First-principles data

When the reaction As-As + H2O → As-OH + H-As of one molecule with one As-As bond in amorphous As2Se3 (at one 2.55 Å bond picked as typical, with the attacked As bonded to 2 Se and 1 As, and the leaving As to 2 Se and 1 As at angles of 101° and 103° to the bond) is calculated with PBE0-D3(BJ) on r2SCAN+rVV10 geometries (remark: not checked against measurements; a learned potential made the glass), the energy of the molecule beside the bond before it reacts (relative to the free gas and the empty glass) is -0.60 eV.
When 7-layer WSe2 with AbA BcB CaC AbA BcB CaC AbA stacking (atomic planes listed from the bottom, A/B/C for anions and a/b/c for cations) is calculated with DFT-LDA (remark: not checked against measurements), the mean electrostatic potential at layer 2's atoms minus layer 1's (from the bottom) is -52.6 mV, the mean electrostatic potential at layer 3's atoms minus layer 2's (from the bottom) is -65.9 mV, the mean electrostatic potential at layer 4's atoms minus layer 3's (from the bottom) is -65.3 mV, the mean electrostatic potential at layer 5's atoms minus layer 4's (from the bottom) is -65.1 mV, the mean electrostatic potential at layer 6's atoms minus layer 5's (from the bottom) is -65.4 mV and the mean electrostatic potential at layer 7's atoms minus layer 6's (from the bottom) is -78.5 mV.
We ran r2SCAN+rVV10//rev-vdW-DF2 on CH3C(C)O/Rh(111) (remark: the same calculation in rev-vdW-DF2 missed its lab check; the slab's lower magnetic state isn't used) and found that its formation energy (against CH4(g), H2O(g) and H2(g)) is 3.17 eV.
We ran RPBE ΔSCF on r2SCAN+rVV10 geometries on a Cl atom (bonded to Si, and to Ir of the surface; one of 3 alike) of intact adsorbed SiCl4 on bare Ir(111) (coverage 0.98 per nm²) (remark: not checked against measurements; at best metastable, as a reacted form is lower) and found that its core-level Cl 2p3/2 binding-energy shift (relative to Cl bonded to Si in gaseous SiCl4, after adding the adsorbate-free surface's work function) is -2.87 eV.
When antipolar orthorhombic (Pbca) ZrO2 doped with 12.5 cat.% Sn (cell and ions relaxed to zero stress, single Zr28Sn4O64 SQS cell) is calculated with HSE06 on r2SCAN+rVV10 geometries (remark: not checked against measurements), the energy relative to the polar Pca21 phase is 0.9 meV per formula unit.
When the etch step (*Ge)3GeCl + MeOH(g) → (*Ge)3Ge(OCH3) + HCl(g) (MeOH replacing Cl) on Ge(111) with a monolayer of Cl (one on each outermost Ge atom) (lateral cell size: 1.25 nm²) is calculated with RPBE//r2SCAN+rVV10 (remark: r2SCAN+rVV10 missed its lab check on barriers), the activation barrier (from the adsorbed state) is 1.89 eV, the transition-state energy (relative to the separated reactants) is 1.99 eV, the reverse barrier (from the adsorbed products) is 1.22 eV and the overall barrier (largest rise from any state to a later one, desorption included) is 1.99 eV.
When layered hexagonal (held flat) GaN with Er on 4.17% of the cation sites (stress-free, one quasi-random Ga46Er2N48 cell) is calculated with r2SCAN+rVV10 (remark: not checked against measurements), the lattice constant a is 3.331 Å and the lattice constant c is 4.701 Å.
When ion-pair production in the gas phase (e + WF3Cl → WF3⁺ + Cl⁻ + e) is calculated with PBE0-D3(BJ)//ωB97X-D3(BJ) (remark: not checked against measurements; a ground state's spin is unsure), the thermochemical threshold energy at 0 K is 8.71 eV.
When a Ga atom (in CH3Ga; bonded to C, and to 2 Ru of the surface) of reacted GaMe3 (split into CH3Ga (on Ru), CH3 (on Ru) and CH3 (on Al and Ru)) on bare RuAl(110) (coverage 1.00 per nm²) is calculated with r2SCAN ΔSCF on r2SCAN+rVV10 geometries (remark: its lab check passed, but had no case like this; its calibration, in a metal, may not carry over; other products may be lower), the core-level Ga 2p3/2 binding energy (from the Fermi level, calibrated to one measured line) is 1116.14 eV.
When a free-standing 0.65 nm thick (0001) film of Os (P63/mmc) (3 atomic layers) is calculated with PBEsol on rescaled r2SCAN geometries (remark: not checked against measurements), the excess energy over the bulk crystal (0 K) is 0.870 eV/atom and the excess energy per nominal surface area (0 K) is 3.24 J/m².
When the decomposition of adsorbed Ru(acac)2 to adsorbed Ru(acac) and adsorbed acetylacetonate on Ru(10-11) (acac: acetylacetonate) is calculated with harmonic transition-state theory on r2SCAN+rVV10//rev-vdW-DF2 (remark: the same calculation in rev-vdW-DF2 missed its lab check on barriers; close to its periodic image, so may depend on the cell's size; no saddle, and the path may rise further), the log10 of the backward rate constant in s⁻¹ (300 °C, per site at unit coverages) is -2.9.
We ran transition-state theory with Eckart tunneling on PBE0-D3(BJ)//ωB97X-D3(BJ) on the gas-phase reaction SiCl4 + CH3OH → SiCl3OCH3 + HCl (remark: the same calculation in ωB97M-V missed its lab check on rates) and found that its log10 of the rate constant in cm³ molecule⁻¹ s⁻¹ (100 °C, high-pressure limit) is -23.1, its log10 of the rate constant in cm³ molecule⁻¹ s⁻¹ (200 °C, high-pressure limit) is -21.2, its log10 of the rate constant in cm³ molecule⁻¹ s⁻¹ (300 °C, high-pressure limit) is -19.9 and its log10 of the rate constant in cm³ molecule⁻¹ s⁻¹ (400 °C, high-pressure limit) is -19.0.
We ran HISS on a Ge dangling bond (backed by two Ge and one O) near the interface of Al2O3 on Ge(001) (0.8 Å into the Ge from interface 1, the upper (001) face of Ge against Al2O3) (remark: one site in one model; shallow levels aren't counted) and found that its stable charge with the Fermi level at the VBM of Ge is 0.00 e and its stable charge with the Fermi level at the CBM of Ge is -1 e.
When the band of the symmetric N-H stretch of NH2 bonded to Si (one mode per cell) at the reacting site before the step N-MoF5* + N2H4 → N-MoF4(NHNH2)* + HF (earlier: MoF6 binds at N-H and loses F as HF; one surface proton had also moved) on β-Si3N4(0001) with 6.0 NH2/nm² and 6.0 NH/nm² (slab model with a cell area of 1.5 nm²) is calculated with rev-vdW-DF2 (remark: not checked against measurements), the infrared intensity (per cell, field normal to the surface) is 5.5 km/mol.
We ran DFT (r2SCAN) on a vacancy of Si next to interstitial H in alpha-quartz SiO2 (P3221) (charge -3, C1 symmetry, atom: the defect's H, with 1 O as neighbours) (remark: may depend on the cell's size and k-points) and found that its on-site force constant (stiffest axis, with all other atoms held) is 17.2 eV/Å², its on-site force constant (middle axis, with all other atoms held) is 5.41 eV/Å², its on-site force constant (softest axis, with all other atoms held) is 3.80 eV/Å² and its harmonic zero-point energy with H less that with D is 77 meV.
We ran DFT (PBEsol) on Al-doped monoclinic Hf0.5Zr0.5O2 (P21/c) with Al on 12.5% of cation sites and charge-compensating vacancies on 3.12% of O sites (cell and ions relaxed to zero stress, single Hf14Zr14Al4O62 SQS cell) (remark: not checked against measurements) and found that its mean optical permittivity is 4.92.
When gaseous ReO2Cl (name: chlorodioxorhenium) is calculated with ωB97M-V without VV10//ωB97X-D3(BJ) (remark: not checked against measurements), the mean static electronic polarizability is 8.47 Å³.
When pyrrole adsorbed on a-HfO2 (6.7 OH/nm²) (1.19 nm² periodic slab model) is calculated with transition-state theory on ωB97M-V//r2SCAN+rVV10 (remark: not checked against measurements; one patch of a glass that a learned potential made), the Arrhenius activation energy of molecular desorption (250 °C) is 0.85 eV, the log10 of the rate constant of molecular desorption in s⁻¹ (150 °C) is 6.4, the log10 of the rate constant of molecular desorption in s⁻¹ (250 °C) is 8.4, the log10 of the rate constant of molecular desorption in s⁻¹ (350 °C) is 9.7 and the log10 of the rate constant of molecular desorption in s⁻¹ (450 °C) is 10.6.
When a Zr atom (bonded to 6 O at 1.99 to 2.61 Å; 2.2 Å from the defect's centre; 0.6 Å into the amorphous ZrO2 from the interface) at an O vacancy (charge +2; 0.3 Å into the amorphous Al2O3 from the interface) in a stack of amorphous ZrO2 film on amorphous Al2O3 is calculated with hybrid DFT (HSE06) (remark: one small model of the interface; includes a wider rearrangement of the stack; atoms move off their sites; the defect has rebonded away from its first site), the intrinsic-atomic-orbital (IAO) charge of Zr (ground state) is 1.70 e.
We ran ωB97X-D3(BJ) on the gas-phase reaction InCl3 + HCOOH → In(HCOO)Cl2 + HCl and found that its In-Cl distance (reacting bond in the first reactant) is 2.28 Å, its In-Cl Mayer bond order (reacting bond in the first reactant) is 1.06, its Hirshfeld charge on the In in the first reactant is 0.67 e, its H-O distance (reacting bond in the second reactant) is 0.97 Å and its H-O Mayer bond order (reacting bond in the second reactant) is 0.95.
We ran transition-state theory on optB88-vdW//r2SCAN+rVV10 on the reaction MoCp2H2 → C10H11Mo* + H* (by C-H scission; MoCp2H2 = bis(cyclopentadienyl)dihydridomolybdenum) on clean Cu(111) surface (0.88 nm² periodic slab, gas held at 10 Pa) (remark: r2SCAN+rVV10 missed its lab check on sticking probabilities; assumes that the H is carried off; with estimated vibrations) and found that its log10 of the net rate per site in s⁻¹, ignoring competing reactions (150 °C) is 2.8, its log10 of the net rate per site in s⁻¹, ignoring competing reactions (250 °C) is 3.0, its log10 of the net rate per site in s⁻¹, ignoring competing reactions (350 °C) is 2.5 and its log10 of the net rate per site in s⁻¹, ignoring competing reactions (450 °C) is 2.1.
When an F atom (bonded to C; one of 2 alike) of intact adsorbed CF2 on a-InGaZnO4 (6.9 OH/nm²) (adsorbate coverage of 0.86 per nm²) is calculated with r2SCAN on r2SCAN+rVV10 geometries (remark: one small patch, and a learned potential made the glass; the surface is metastable, as it has a lower form; a bond of the surface opens), the Bader charge of F (ground state) is -0.68 e, the Bader charge of F (with the core hole, counting its charge) is 0.05 e, the adsorbate's gain of Bader electrons with the core hole (which overstates the charge transfer) is 0.35 and the range of the initial-state F 1s shifts over the like atoms (highest less lowest) is 0.11 eV.
We ran B2GP-PLYP-D3(BJ)//ωB97X-D3(BJ) on the gas-phase dissociation FeCp(OH) → Fe(OH) + Cp (remark: not checked against measurements; a ground state's spin is unsure) and found that its bond dissociation energy at 0 K is 3.61 eV.
We ran LAK on r2SCAN geometries on a Zn atom (bonded to 4 O; 2.95 Å from the defect) at an O vacancy holding one H (charge -1; as H on metal; the missing O was bonded to 1 In and 2 Zn; nearest metals Zn at 1.8 Å, In at 2.1 Å, Zn at 2.8 Å, Zn at 2.8 Å and Zn at 3.0 Å) in a-In–Ga–Zn–O with cation ratio In:Ga:Zn = 1:3:6 (remark: such values missed their lab check; a learned potential made the glass; it may ionize in a larger cell; metals trap two of the electrons, and in HSE06 such forms are almost never as stable as charge +1) and found that its quadrupole coupling C_Q of ⁶⁷Zn is -19.2 MHz.